Simulation summary

Compound, System, Functional, Remark, Impurity segregation energy at the preferred site with respect to an interstitial position in bulk Ir (negative = exothermic) [eV]
H solute at the Σ7(321)[-111] STGB of fcc Ir, one solute atom per 0.83 nm², r²SCAN, this method missed its lab check, -0.75